Computed values

Calculations on BaMgIn2Ge (Imm2, #44) with HSE12s yield a D(E) averaged from about 0.2 eV below to about 0.2 eV above EF of 0.264 states/eV per atom.
Calculations on Rb2TaCl3F (Immm) with DFT-HSE06 yield a D(E) averaged from about 0.2 eV below to about 0.2 eV above EF of 0.511 states/eV per atom.
Calculations on NbFePt2 (P4/mmm) with MS-B86bl yield a D(E) averaged from about 0.2 eV below to about 0.2 eV above EF of 0.592 states/eV per atom, a mean Fermi velocity ⟨vF⟩ of 2.893 10⁵ m/s, a spin polarization near EF of 8.15 % and a maximum local spin moment of 1.927 μ_B.
Calculations on Cd4SnSe5 (I4/mmm, #139) with DFT (LDA) yield a D(E) averaged from about 0.2 eV below to about 0.2 eV above EF of 0.197 states/eV per atom.
Calculations on ZrTi5O3 (P31m, #157) with DFT (LDA) yield a D(E) averaged from about 0.2 eV below to about 0.2 eV above EF of 0.372 states/eV per atom.
Calculations on HfTa3C4 (Cmmm, #65) with DFT-HSE06 yield a D(E) averaged from about 0.2 eV below to about 0.2 eV above EF of 0.236 states/eV per atom, an arithmetic mean of the Voigt and Reuss shear moduli of 239.2 GPa, an E_Hill of 576.6 GPa, a Poisson's ratio (Voigt–Reuss–Hill average) of 0.205, a longitudinal wave speed cL in a polycrystal of 6.760 km s⁻¹ and a transverse acoustic velocity vT in polycrystalline form of 4.117 km s⁻¹.
With DFT-PBEsol, we obtain for Pd3GeSi2 (P4/mmm, #123) a D(E) averaged from about 0.2 eV below to about 0.2 eV above EF of 0.398 states/eV per atom, an orientationally averaged unscreened plasma frequency of 6.122 eV, a Drude ħω_p (ab-plane component) of 6.346 eV, a free-carrier plasma energy in the c direction of 5.647 eV, a direction-averaged ρλ of 10.31 10⁻¹⁶ Ω m² and a ρλ figure of merit for basal-plane transport of 9.598 10⁻¹⁶ Ω m².
With rMS-RPBEl, we obtain for Sc2GaC (R3m, #160) (on the lattice of Ti2GaC) a D(E) averaged from about 0.2 eV below to about 0.2 eV above EF of 0.571 states/eV per atom and a mean Fermi velocity ⟨vF⟩ of 3.481 10⁵ m/s.
Calculations on Ru7Pd (Im-3m, #229) with r²SCAN+SOC yield a D(E) averaged from about 0.2 eV below to about 0.2 eV above EF of 1.844 states/eV per atom.
Calculations on InGa2AlN2As2 (Pm, #6) (at 6 GPa) with DFT-r2SCAN yield a D(E) averaged from about 0.2 eV below to about 0.2 eV above EF of 0.118 states/eV per atom.
With rMS-RPBEl, we obtain for SrPtGa2Si (I4mm, #107) a D(E) averaged from about 0.2 eV below to about 0.2 eV above EF of 0.394 states/eV per atom.
Calculations on V2Ni (Fmmm, #69) with optB86b-vdW yield a D(E) averaged from about 0.2 eV below to about 0.2 eV above EF of 0.998 states/eV per atom and a mean Fermi velocity ⟨vF⟩ of 3.343 10⁵ m/s.
Calculations on Ag3Cu (I4/mmm, #139) (on the lattice of Pd3Cu) with MGGAC yield a D(E) averaged from about 0.2 eV below to about 0.2 eV above EF of 0.248 states/eV per atom and a mean Fermi velocity ⟨vF⟩ of 13.53 10⁵ m/s.
With DFT-HSE06, we obtain for Au2Ag3 (Immm, #71) a D(E) averaged from about 0.2 eV below to about 0.2 eV above EF of 0.209 states/eV per atom.
With DFT-PBEsol, we obtain for WNb2CN2 (Amm2, #38) a D(E) averaged from about 0.2 eV below to about 0.2 eV above EF of 0.127 states/eV per atom, an arithmetic mean of the Voigt and Reuss shear moduli of 243.2 GPa, an E_Hill of 594.5 GPa, an orientationally averaged unscreened plasma frequency of 1.730 eV, a direction-averaged ρλ of 52.51 10⁻¹⁶ Ω m² and a Poisson's ratio (Voigt–Reuss–Hill average) of 0.222.
Calculations on MoAlB MAB phase with DFT-HSE06 yield a D(E) averaged from about 0.2 eV below to about 0.2 eV above EF of 0.163 states/eV per atom.
Calculations on ZrVWSi6 (Fmm2, #42) with DFT-r2SCAN yield a D(E) averaged from about 0.2 eV below to about 0.2 eV above EF of 0.240 states/eV per atom.
With WC, we obtain for Sr2SnPbSi (Pm) (+2.4% biaxial strain in the (010) plane) a D(E) averaged from about 0.2 eV below to about 0.2 eV above EF of 0.513 states/eV per atom.
Calculations on CaLaRu2Sn2 (P4mm, #99) (+4.5% biaxial strain in the (001) plane, other dimensions held) with DFT-PBEsol yield a D(E) averaged from about 0.2 eV below to about 0.2 eV above EF of 0.637 states/eV per atom, a total energy per atom referenced to zero strain of 56.40 meV per atom and an average in-plane stress (tensile positive) of 7.761 GPa.
Calculations on α-molybdenum monoboride (+0.75% shear strain between [110] and [001]) with DFT-PBEsol yield a D(E) averaged from about 0.2 eV below to about 0.2 eV above EF of 0.333 states/eV per atom, a total energy per atom referenced to zero strain of 0.406 meV per atom and a τ of 1.705 GPa.
Calculations on PdAl2 (Fm-3m, #225) with LAK yield a D(E) averaged from about 0.2 eV below to about 0.2 eV above EF of 0.372 states/eV per atom and a mean Fermi velocity ⟨vF⟩ of 11.07 10⁵ m/s.
Calculations on Sc3AlN (P63/mmc, #194) with WC yield a D(E) averaged from about 0.2 eV below to about 0.2 eV above EF of 0.868 states/eV per atom.
With DFT-HSE06, we obtain for Cu3Pt (I4/mmm, #139) a D(E) averaged from about 0.2 eV below to about 0.2 eV above EF of 0.236 states/eV per atom and a mean Fermi velocity ⟨vF⟩ of 10.14 10⁵ m/s.
Calculations on Cu2Ag3 (Immm, #71) (on the lattice of Au2Ag3) with DFT-HSE06 yield a D(E) averaged from about 0.2 eV below to about 0.2 eV above EF of 0.240 states/eV per atom.
With SCAN, we obtain for ordered PtCd0.5Zn0.5 (Pmmm, #47) a D(E) averaged from about 0.2 eV below to about 0.2 eV above EF of 0.232 states/eV per atom and a mean Fermi velocity ⟨vF⟩ of 10.39 10⁵ m/s.
With mBEEF, we obtain for MoRh3Ga2 (P4/mmm, #123) a D(E) averaged from about 0.2 eV below to about 0.2 eV above EF of 0.446 states/eV per atom.
Calculations on Pd2GeSb (Pmc21, #26) (on the lattice of Rh2GeSb) with SOGGA11 yield a D(E) averaged from about 0.2 eV below to about 0.2 eV above EF of 0.456 states/eV per atom.
With DFT (LDA), we obtain for ZrTiAs2 (P-6m2) a D(E) averaged from about 0.2 eV below to about 0.2 eV above EF of 0.407 states/eV per atom.
Calculations on Hf3BN (R3m) with r²SCAN+D3(BJ)-ATM yield a D(E) averaged from about 0.2 eV below to about 0.2 eV above EF of 0.562 states/eV per atom.
With DFT-r2SCAN, we obtain for NbMnIrNi (Pmmm, #47) a D(E) averaged from about 0.2 eV below to about 0.2 eV above EF of 0.576 states/eV per atom, a mean Fermi velocity ⟨vF⟩ of 3.892 10⁵ m/s, a spin polarization near EF of -72.37 % and a maximum local spin moment of 3.280 μ_B.
Calculations on PtNiB2 (Pmn21, #31) (on the lattice of CoNiB2) with DFT-r2SCAN yield a D(E) averaged from about 0.2 eV below to about 0.2 eV above EF of 0.316 states/eV per atom.
With r²SCAN+rVV10, we obtain for Sn2CuIn (P4/mmm, #123) a D(E) averaged from about 0.2 eV below to about 0.2 eV above EF of 0.402 states/eV per atom.